Calculated properties

With PBEsol (partly with r2SCAN force constants) + Boltzmann transport (3- and 4-phonon and isotope scattering), we obtain for 4H-SiC (4H polytype, 300 K, relaxation-time approximation) a phonon frequency f_10 at 10% of the accumulated κ_ph of 1.5 THz, a phonon frequency f_50 at 50% of the accumulated κ_ph of 4.7 THz and a phonon frequency f_90 at 90% of the accumulated κ_ph of 10 THz.

With r2SCAN + T-matrix and Boltzmann transport, we obtain for Al-site Pb (Pb(Al)) in sapphire (Al2O3) (charge +1, no free-carrier scattering, 1e20 defects/cm³, 300 K, relaxation-time approximation) (remark: this method missed its lab check on dopants that give free carriers; the defect's scattering is probably a little low; may not be converged in the phonon mesh) a phonon frequency f_50 at 50% of the accumulated κ_ph of 5.6 THz and a phonon MFP Λ at κ_cum/κ_L = 50% of 25 nm.